bare TiN(100), surface Ti atom (bonded to 5 N, and to C of the adsorbate; 0.1 Å above the adsorbate-free surface's top heavy atom) beside intact adsorbed CH3, coverage 0.86 per nm²; RPBE ΔSCF on r2SCAN+rVV10 geometries (remark: its lab check passed, but had no case like this); titanium 2p3/2 core-electron binding energy shift (ΔCEBE) from the same level in the substrate: 0.30 eV
bare C54-TiSi2(001), surface Ti atom (bonded to 6 Si, and to N, O and C of the adsorbate; level with the adsorbate-free surface's top heavy atom) beside reacted Co(CO)3(NO) (split into C3CoO3 (on Si and Ti), N (on Si and Ti) and O (on Si and Ti)), coverage 0.64 per nm²; r2SCAN ΔSCF on r2SCAN+rVV10 geometries (remark: its lab check passed, but had no case like this; the thin slab distorts; the surface is metastable, as it has a lower form; other products may be lower); titanium 2p3/2 core-electron binding energy shift (ΔCEBE) from the same level in the substrate: 0.72 eV; initial-state term of ΔE_B(Ti 2p3/2) relative to the substrate line: 1.04 eV; final-state (screening) contribution to the Ti 2p3/2 binding energy shift from the substrate line: -0.32 eV